Computed values

Mn3Co3Ga2N2 in Pmmm, -2% biaxial strain in the (100) plane
functional: PET-OMat-S (machine-learned potential)
E_strained − E_unstrained: 9.888 meV atom⁻¹
half-trace of the in-plane stress tensor (compression negative): -7.787 GPa

Cd₂Hg₂STe₃ in Pm, No. 6, -1.2% biaxial strain in the (100) plane
functional: GGA-PBEsol
E_strained − E_unstrained: 1.161 meV atom⁻¹
half-trace of the in-plane stress tensor (compression negative): -0.496 GPa

AlAs₆Ga₃In₂ in Cm, No. 8, +1.2% shear strain between [001] and [010]
functional: GGA-PBEsol
E_strained − E_unstrained: 0.425 meV atom⁻¹
stress in shear: 0.464 GPa

cinnabar-type HgSe in P3₂21, No. 154, +1% biaxial strain in the (0001) plane
functional: PBE+D3(BJ)
E_strained − E_unstrained: 0.579 meV atom⁻¹
half-trace of the in-plane stress tensor (compression negative): 0.371 GPa

Ga3AlO6 in Cm, -1.5% biaxial strain in the (010) plane, other dimensions held
functional: GGA-PBEsol
E_strained − E_unstrained: 6.862 meV atom⁻¹
half-trace of the in-plane stress tensor (compression negative): -6.896 GPa

MgSn3O4 in Cm, +2.4% uniaxial strain along [001], other dimensions held
functional: PBE+D3(BJ)
E_strained − E_unstrained: 1.949 meV atom⁻¹
uniaxial stress σ (positive in tension): 1.528 GPa

ordered Hf₀.₂Ti₀.₈N in I4/m, No. 87, +1% uniaxial strain along [001]
functional: MACE-MPA-0 (machine-learned potential)
E_strained − E_unstrained: 1.470 meV atom⁻¹
uniaxial stress σ (positive in tension): 4.570 GPa

monoclinic InGaO3 in C2/m, +0.8% biaxial strain in the (001) plane
functional: GGA-PBEsol
E_strained − E_unstrained: 1.175 meV atom⁻¹
half-trace of the in-plane stress tensor (compression negative): 2.175 GPa

TiSi2O6 in C2, +1.5% biaxial strain in the (001) plane
functional: rigid-ion Morse (force field)
E_strained − E_unstrained: 1.343 meV atom⁻¹
half-trace of the in-plane stress tensor (compression negative): 0.965 GPa

CuFeLa₄O₈ in Cmmm, No. 65, +0.8% biaxial strain in the (010) plane
functional: PET-OMat-S (machine-learned potential)
E_strained − E_unstrained: 1.658 meV atom⁻¹
half-trace of the in-plane stress tensor (compression negative): 2.230 GPa

3R-InSe, -2% uniaxial strain along [0001]
functional: DFT-LDA
E_strained − E_unstrained: 1.594 meV atom⁻¹
uniaxial stress σ (positive in tension): -0.757 GPa

Mo₂S₇SeW₂ in Pm, No. 6, -1.6% biaxial strain in the (001) plane
functional: PET-OMAD-S+D3(BJ) (machine-learned potential)
E_strained − E_unstrained: 8.312 meV atom⁻¹
half-trace of the in-plane stress tensor (compression negative): -5.131 GPa

ordered Ge₁.₅Si₁.₅N₄ in Cc, No. 9, -1.5% biaxial strain in the (100) plane, other dimensions held
functional: GGA-PBEsol
E_strained − E_unstrained: 7.997 meV atom⁻¹
half-trace of the in-plane stress tensor (compression negative): -7.376 GPa

Hf3TiAl2C2 in P3m1, -1.5% biaxial strain in the (10-10) plane
functional: PET-MAD-S 1.6 (machine-learned potential)
E_strained − E_unstrained: 7.218 meV atom⁻¹
half-trace of the in-plane stress tensor (compression negative): -5.003 GPa

ordered GaTe₀.₅Se₀.₅ in P3m1, No. 156, -1.6% uniaxial strain along [11-20]
functional: PBE+D3(BJ)
E_strained − E_unstrained: 1.745 meV atom⁻¹
uniaxial stress σ (positive in tension): -1.236 GPa

ZrSiC2 in P3m1, +1% uniaxial strain along [1-100]
functional: GGA-PBE
E_strained − E_unstrained: 0.911 meV atom⁻¹
uniaxial stress σ (positive in tension): 2.236 GPa

GeN₄Si₂ in Imma, No. 74, -0.8% biaxial strain in the (001) plane
functional: GGA-PBE
E_strained − E_unstrained: 1.950 meV atom⁻¹
half-trace of the in-plane stress tensor (compression negative): -4.183 GPa

Bi₂Te₃, 2D slab, -1% biaxial strain in its plane
functional: PET-OMat-S+D3(BJ) (machine-learned potential)
E_strained − E_unstrained: 1.236 meV atom⁻¹
mean normal membrane stress (tension positive): -0.613 N/m

ordered MoSe₀.₅S₁.₅ in P3m1, No. 156, +0.8% biaxial strain in the (0001) plane
functional: DFT-LDA
remark: doubtful: it includes the strain energy of another functional's geometry
E_strained − E_unstrained: 7.573 meV atom⁻¹

Na₂SeSiZn₂ in P4mm, No. 99, -1.5% biaxial strain in the (001) plane
functional: GGA-PBEsol
E_strained − E_unstrained: 3.123 meV atom⁻¹
half-trace of the in-plane stress tensor (compression negative): -1.491 GPa

cooperite (PtS), +0.75% biaxial strain in the (001) plane
functional: GGA-PBE
E_strained − E_unstrained: 0.977 meV atom⁻¹
half-trace of the in-plane stress tensor (compression negative): 1.147 GPa

Cu₂O in Pn-3m, No. 224, +3% uniaxial strain along [111], other dimensions held
functional: MACE-MPA-0+D3(BJ) (machine-learned potential)
E_strained − E_unstrained: 4.623 meV atom⁻¹
uniaxial stress σ (positive in tension): 3.726 GPa

InGaAsSb in R3m, +0.75% uniaxial strain along [11-20]
functional: PET-MAD-S 1.6 (machine-learned potential)
E_strained − E_unstrained: 0.386 meV atom⁻¹
uniaxial stress σ (positive in tension): 0.566 GPa

BiHfKO₆Sr in F-43m, No. 216, +2.25% biaxial strain in the (001) plane
functional: PET-OMAD-S (machine-learned potential)
E_strained − E_unstrained: 13.90 meV atom⁻¹
half-trace of the in-plane stress tensor (compression negative): 6.740 GPa